{"formula": "first transition state in the aqueous cleavage of the Si-N bond of Si(NH2)2(OH)-NHSiH3 (a cluster model of silicon nitride) by NH2OH (by its O)", "case": "3 further explicit waters, etchant at 1 mol/L, associative path; at this point: Si-O forms", "xc": "ωB97M-V/SMD//B3LYP-D4", "Si-N Wiberg bond order (bond to the leaving group)": 0.73, "intrinsic atomic orbital charge on the central Si [e]": 1.74, "intrinsic atomic orbital charge on the leaving N [e]": -1.20, "Si-O Wiberg bond order (forming bond)": 0.17}
{"formula": "third transition state in the aqueous cleavage of the Si-N bond of Si(NH2)F2-NHSiH3 (a cluster model of silicon nitride) by HF with H3O⁺", "case": "3 further explicit waters, etchant at 1 mol/L, its parts already together, associative path; at this point: H transfer", "xc": "ωB97M-V/SMD//B3LYP-D4", "Si-N Wiberg bond order (bond to the leaving group)": 0.63, "intrinsic atomic orbital charge on the central Si [e]": 1.94, "intrinsic atomic orbital charge on the leaving N [e]": -1.07}